DFT results

An O atom (neighbours Ga at 1.83 Å (which has 4 O), Ga at 1.83 Å (2 O), Zn at 2.00 Å (4 O); 2.89 Å from the defect) at an O vacancy holding one H (charge 0; as H on metal; the missing O was bonded to 1 Ga and 2 Zn; nearest metals Zn at 1.6 Å, Zn at 1.8 Å, Ga at 2.2 Å, Zn at 3.3 Å and Ga at 3.3 Å) in amorphous InGaZnO4 of low density (5.53 g/cm³) was studied in LAK on r2SCAN geometries (remark: a learned potential made the glass; this form is never the stable one in HSE06), where its local s spin magnetization inside the PAW sphere equals 0.005 electrons and its p-orbital spin population in the atom's PAW sphere equals 0.075 electrons.